First-principles data

amorphous InGaZnO4, O atom (neighbours Zn at 2.02 Å (which has 4 O), In at 2.05 Å (5 O), In at 2.25 Å (5 O), In at 2.34 Å (6 O)), defect-free, quenched sample 5, 1 eV broadening, energy scale calibrated to ZnO's measured peak
functional: r2SCAN with half a core hole
remark: such values missed their lab check; a learned potential made the glass
onset of the O K-edge absorption (where the cross-section reaches 0.25 Mb): 531.59 eV
centroid of the O K-edge absorption (over 528 to 548 eV): 538.31 eV
peak energy of the O K-edge absorption (1st of 3 peaks): 533.3 eV
peak energy of the O K-edge absorption (2nd of 3 peaks): 536.9 eV
peak energy of the O K-edge absorption (3rd of 3 peaks): 542.4 eV